DFT results

compound & space group & system & method & remark & result \\
\hline
reaction Ir(EtCp)(CO)2* → Ir(CO)2* + (EtCp)* on Ir(111) precovered with 5.6 CO per nm² & - & 1.61 nm² cell & RPBE//rev-vdW-DF2 & any barrier to entering the layer is left out & transition-state level on the energy profile, with the gas-phase reactant as zero 1.00 eV \\
diamond-cubic Ge & - & cadmium substitutional (CdGe), at the measured lattice, charge -1, spin 1/2, about Cs symmetry, nucleus: Ge with 3 Ge at 2.41 to 2.45 Å and 1 Cd at 2.52 Å, 4.12 Å from the atom with the most spin, mean of 2 alike & DD-PBE0 on HSE06 geometries & probably depends on the cell's size; sensitive to the k-mesh & Voronoi spin population of the atom 0.035 electrons \\
the reaction SiH4* → SiH3* + H* on Si-terminated Mo3Si(110) precovered with 6.7 I per nm² & - & 1.35 nm² cell & RPBE//rev-vdW-DF2 & not checked against measurements; an adsorbed state may be short-lived & reaction energy at infinite separation of the adsorbed species 1.00 eV \\
amorphous Hf2Si2O5N2 & - & reaction Si-O + HBr → Si-Br + H-O of one molecule with one Si-O bond, at one 1.67 Å bond picked as typical, with the attacked Si bonded to 2 O and 2 N, and the leaving O to 2 Si at an angle of 129° to the bond & rev-vdW-DF2 on r²SCAN+rVV10 geometries & barely checked against measurements; a learned potential made the glass; other bonds change too; probably about 0.2 eV too low, to judge by coupled cluster on molecules; the search is unsure in glasses with a metal; the highest of 2 saddles; includes the molecule's move from another atom, where it may react more easily & barrier to reaction from the molecule's energetically most favourable state beside the bond 0.16 eV \\
reactant complex of the gas-phase ligand exchange SiH2(CH3)(N(CH3)2) + Al(CH3)3 → SiH(CH3)2(N(CH3)2) + AlH(CH3)2 & - & singlet & ωB97X-D3(BJ) & - & r(Al–H) for the bond made in the reaction 3.58 Å; aluminum-hydrogen bond order from Mayer analysis for the bond that the reaction forms 0.00 \\
amorphous In-Ga mixed oxide with a molar In-to-Ga ratio of 3:1 & - & O atom (bonded to 3 In and 1 Ga; 3.66 Å from the defect) at an O vacancy (charge +2; the missing O was bonded to 2 In and 2 Ga; nearest metals Ga at 2.0 Å, Ga at 2.1 Å, In at 2.6 Å, In at 2.7 Å and In at 3.6 Å) & LAK on r²SCAN geometries & such values missed their lab check; a learned potential made the glass & C_Q(¹⁷O) -1.51 MHz \\
the reaction Ru(C2H5)Cp(CO)2* → Ru(C2H4)Cp(CO)2* + H* on Ru(0001) precovered with 7.5 CO per nm² & - & 1.59 nm² cell & RPBE//rev-vdW-DF2 & - & transition-state level on the energy profile, with the gas-phase reactant as zero 2.86 eV; change in transition-state energy from the clean surface, with both energies relative to the gas 2.22 eV \\
Al$_{2}$O$_{3}$ on InGa$_{3}$Zn$_{2}$O$_{8}$ (both amorphous) & - & O atom (bonded to 1 H at 1.00 Å, 1 Al at 1.74 Å and 1 In at 2.13 Å; bonded to the added H; 2.1 Å into the amorphous InGa3Zn2O8 from the interface) at N on O's site with added H (charge +6; 1.6 Å into the amorphous InGa3Zn2O8 from the interface) in a stack & r²SCAN ΔSCF on HSE06 geometries & atoms' shifts narrowly missed their lab check; one small model of the interface; includes a wider rearrangement of the stack; an unsure alignment & O 1s binding energy shift with respect to the same atom without the defect 2.50 eV \\
GaSe, 4 layers, AbbA CaaC AccA CbbC stacking order & - & sites lettered from the bottom, anions in capitals & LDA & not checked against measurements & interplanar spacing across the van der Waals gap between layers 1 and 2 from the bottom 3.098 Å; interplanar spacing across the van der Waals gap between layers 2 and 3 from the bottom 3.146 Å; interplanar spacing across the van der Waals gap between layers 3 and 4 from the bottom 3.098 Å \\
Al3 As4 In1 & No. 215 & indium-site magnesium (MgIn), an ordered alloy & r²SCAN with HSE06 band edges & this method missed its lab check & highest thermodynamically stable charge state 0.00 e; lowest thermodynamically stable charge state -1 e \\
Al(hfac)Cl2 adsorbed on Al/Cu-terminated η2-CuAl(001) (axes b < c < a) & - & hfac: hexafluoroacetylacetonate & rev-vdW-DF2 & - & max. Al-O bond length (adsorbate) 1.94 Å; max. O-C bond length (adsorbate) 1.45 Å; maximum C–C bond distance in the adsorbate 1.53 Å; max. C-F bond length (adsorbate) 1.37 Å \\
beta-Ga$_{2}$O$_{3}$ & No. 12 & gallium-site tungsten (WGa), octahedral Ga site, charge +2, 1 unpaired electron, no free-carrier scattering, 1e20 defects/cm³, averaged over directions & PBEsol (partly with r²SCAN force constants) + T-matrix and Boltzmann transport & the same calculation in r2SCAN missed its lab check on dopants that give free carriers; leaves out scattering by the defect's spin or reorientation & LTC at room temperature with the defect modelled solely by its mass difference ΔM 14.4 W/m-K \\
amorphous indium gallium zinc oxide with an atomic ratio of In:Ga:Zn = 1:2:1 & - & Ga atom (neighbours O at 1.84, 1.86, 1.94, 2.11 and 2.17 Å; nearest metal Ga at 2.87 Å; 3.05 Å from the defect) at an O vacancy (charge +2; the missing O was bonded to 1 In and 2 Ga; nearest metals In at 2.4 Å, Ga at 2.4 Å, Zn at 2.7 Å, Zn at 2.8 Å and Zn at 3.0 Å) & LAK ΔSCF on r²SCAN geometries & not checked against measurements; a learned potential made the glass; without the cell's charged background, about 0.2 eV higher per unit of positive charge & Ga 2p binding energy relative to the average for gallium in the defect-free film 0.09 eV \\
wurtzite CdSe & - & cadmium-site barium (BaCd) & DD-RSH-CAM & a further charge may be stable & sole stable charge state 0.00 e \\
adsorbate-free Cu(111) & - & O atom (in C11H10Co2O5; bonded to C; O-C 1.16 Å; one of 4 alike) of the adsorbed product of the step CCTBA → CO* + C11H10Co2O5* (CCTBA dissociates at its Co-C bond), coverage 1.14 per nm² & r²SCAN ΔSCF on r²SCAN+rVV10 geometries & its lab check passed, but had no case like this; the product may have lower forms & O 1s core-level binding energy relative to E$_{F}$ (calibrated against one experimental peak) 531.87 eV \\
unsupported (010) nanosheet comprising 6 cationic layers of orthorhombic Pca21-ZrO$_{2}$ & - & polar axis c, with 2 H2O taken up on each face per 27 Å² cell & PBEsol on r²SCAN+rVV10 geometries & the same calculation in r2SCAN+rVV10 missed its lab check; the bare film is only metastable & average adsorption energy E$_{ads}$ per H$_{2}$O molecule, referenced to the clean slab (negative if favourable) -1.576 eV \\